Cs$_{3}$Hf$_{6}$Zr$_{4}$C$_{5}$O$_{10}$(001) surface in Cmcm, slab: large / RPBE / CO adsorption energy using the revised PBE functional of Hammer, Hansen and Nørskov -0.21 eV
Li$_{5}$SbTe in P4/mmm / r2SCAN+rVV10 / magnetic moment 0.0 μB per atom
NiZn$_{2}$ in P-3m1 / r²SCAN / mean atomic volume 12 A^3/atom
FeTeSe in P212121 / r²SCAN / volumetric mass density 6.47 g/cc / energy above the convex hull of competing phases 112 meV per atom / cohesive energy per atom 3.32 eV per atom / density of states at the Fermi level 0.20 per eV per atom
SrGaSbO in R3m / r2SCAN with spin-orbit coupling / VBM spin splitting (r2SCAN) 0.000 meV / VBM k-linear spin-splitting strength (r2SCAN+SOC) 0.00 eV Å / Rashba-like share of the spin pattern at the top of the valence band (r2SCAN meta-GGA) 0.00 % / CB-edge spin splitting Δ$_{c}$ from r2SCAN 11 meV / r²SCAN linear spin-splitting constant α$_{CBM}$ 0.52 eV Å
manganese(III) oxide in R-3 / HSE / calculated lowest direct bandgap 2.14 eV; vs measured: Mn2O3 (ζ, perovskite, P-1): band gap = 0.45 eV (direct)
olivine magnesium manganese silicate / r2SCAN+U / magnetic moment 0.0 μB per atom
Cs3Na2GeAs3 in C2/m / rev-vdW-DF2 / mean atomic volume 32 A^3/atom